With r2SCAN+rVV10, we obtain for Pt₃TeSSe₄ in P3m1 (+2% biaxial strain in the (0001) plane, other dimensions held) a calculated bandgap of 0.00 eV.
With DFT (r2SCAN), we obtain for Ag₄CaSr in Cm a V/N of 24.3 Å³/atom.
Calculations on Sn₄Cu₂Ni in C2/m (+2% uniaxial strain along [001], other dimensions held) with DFT-PBEsol (remark: without LO-TO splitting) yield a highest-frequency Γ mode without LO–TO splitting of 222 1/cm.
With r2SCAN+D3(BJ), we obtain for ScLuN₂ in R3m (remark: doubtful: it includes the strain energy of another functional's geometry) a ΔHf of -2.19 eV per atom.
With optB88-vdW, we obtain for WVNbTi in F4̄3m (-1.5% biaxial strain in the (001) plane) a V/N of 15.8 Å³/atom.
With DFT-PBEsol, we obtain for CsC₂N₂Br in R3̄m a ΔHf of 0.09 eV per atom.
Calculations on Au₆PdAg in I4/mmm with DFT (r2SCAN) (remark: without LO-TO splitting) yield a highest-frequency Γ mode without LO–TO splitting of 163 1/cm.
Calculations on Ca2SCl2 in P-3m1 with rVV10 yield a ΔHf of -2.52 eV per atom.